Simulation summary

According to MACE-MPA-0 (machine-learned potential), Hf3AlC2 in P63/mmc (on the lattice of Ti3AlC2) has a modulus of rigidity (Hill average) of 158.8 GPa, a Hill-averaged Young's modulus of 411.1 GPa, an elastic tensor component C11 of 521.6 GPa, an elastic tensor component C12 of 228.0 GPa, an elastic tensor component C13 of 245.4 GPa and an elastic tensor component C33 of 516.6 GPa.